DFT results

Ba2Zn (C2/m) by WC => electronic density of states near the Fermi level (within about 0.4 eV) 0.875 states/eV per atom
Ta3Nb5Pt2 (Amm2) by DFT (PBEsol) => electronic density of states near the Fermi level (within about 0.4 eV) 1.011 states/eV per atom, highest Gamma-point phonon wavenumber of the calculated cell 224.9 1/cm, E_mix (ref. Nb4Pt and Ta4Pt, both Fmmm) 1.333 meV per atom
Ba4Au2CuAgAs4 (Imm2) by hybrid DFT (HSE06) => electronic density of states near the Fermi level (within about 0.4 eV) 0.035 states/eV per atom, E_mix (ref. Ba2AuCuAs2 and Ba2AuAgAs2, both P-6m2) -2.187 meV per atom
Ti2CrN (P-3m1) by DFT (r2SCAN) => electronic density of states near the Fermi level (within about 0.4 eV) 0.598 states/eV per atom, Voigt–Reuss–Hill shear modulus 97.53 GPa, Hill-averaged Young's modulus 235.1 GPa, elastic modulus C11 306.1 GPa, elastic modulus C12 88.52 GPa, elastic modulus C13 36.12 GPa
Mo3As2P (P-62c) by DFT (PBEsol) => electronic density of states near the Fermi level (within about 0.4 eV) 0.436 states/eV per atom, Voigt–Reuss–Hill shear modulus 121.4 GPa, Hill-averaged Young's modulus 306.1 GPa, highest Gamma-point phonon wavenumber of the calculated cell 368.9 1/cm, E_mix (ref. MoP and MoAs, both P-6m2) 19.55 meV per atom, Poisson's ratio (Voigt–Reuss–Hill average) 0.260
Ag10InSn (C2/m), (001) biaxial strain, ε_∥ = +3%, ε_⊥ = 0 by r2SCAN+SOC => electronic density of states near the Fermi level (within about 0.4 eV) 0.269 states/eV per atom
C4Nb7Mo (P3m1) by vdW-DF-cx => electronic density of states near the Fermi level (within about 0.4 eV) 0.494 states/eV per atom
CrAl5 (P6_322), fixed MoAl5 cell by DFT (r2SCAN) => electronic density of states near the Fermi level (within about 0.4 eV) 0.302 states/eV per atom